Crystal & System & Functional & Remark & Distance from O to the nearest surface Pt atom [Å] & Longest O–Pt(surf) bond length [Å] & Height h above the top non-H atom of the adsorbate-free slab [Å] \\
\hline
adsorbate-free Pt (111) facet & O atom (bonded to 3 Pt of the surface) of reacted O3 (split into O2 (on Pt) and O (on Pt)), coverage 0.94 per nm² & r²SCAN+rVV10 & other products may be lower & 2.02 & 2.03 & 1.1 \\